According to RPBE on r²SCAN geometries, Nb on Ta's site in amorphous Ir45Ta55 (mean over sites) (remark: not checked against measurements; a learned potential made the glass; only 2 sites gave a value; sites were chosen for an easy hop of the host's atom) has a binding energy with an adjacent tantalum vacancy, positive when binding is favorable of 0.05 eV and a ΔE‡ for the hop into a neighboring Ta vacancy of 0.44 eV.
At the PBEsol on r²SCAN geometries level, an P atom occupying an Ta site in amorphous Ta4N (mean over sites) (remark: not checked against measurements; a learned potential made the glass; some hops differ from the host atom's; some hops don't start from their lowest state; sites were chosen for an easy hop of the host's atom) shows a binding energy with an adjacent tantalum vacancy, positive when binding is favorable of -0.54 eV.
At the DFT-r2SCAN level, an Zr atom occupying an Ta site in amorphous Ta50Si20N30 (mean over sites) (remark: not checked against measurements; a learned potential made the glass; sites were chosen for an easy hop of the host's atom) shows a binding energy with an adjacent tantalum vacancy, positive when binding is favorable of 0.32 eV and an excess activation energy of vacancy-mediated hopping over Ta's own (hop barrier difference less vacancy binding) of -0.85 eV.
According to DFT-r2SCAN, an Au atom occupying an Ta site in amorphous Ir45Ta55 (mean over sites) (remark: not checked against measurements; a learned potential made the glass; only 1 site gave a value; sites were chosen for an easy hop of the host's atom) has a binding energy with an adjacent tantalum vacancy, positive when binding is favorable of -0.08 eV and a ΔE‡ for the hop into a neighboring Ta vacancy of 0.09 eV.